First-principles data

We ran PBEsol ΔSCF on r2SCAN+rVV10 geometries on a Cl atom (bonded to Sn; one of 2 alike) of intact adsorbed SnCl4 on 0.25 ML O(fcc)/Ir(111)-(2×2) (areal coverage of 0.98 per square nanometer) (remark: its lab check passed, but had no case like this; at best metastable, as a reacted form is lower) and found that its Cl 2p3/2 BE (vs. E$_F$, one-point calibration to experiment) is 197.79 eV.